DFT results

Al1 Ba1 In3 (I4mm) / PET-OMAD-S (machine-learned potential) / formation enthalpy: -0.35 eV atom⁻¹
Cd1 Te1 (R3m) / HSE06 / maximum zone-centre phonon frequency ω$_{max}$ of the modelled cell: 150.0 cm-1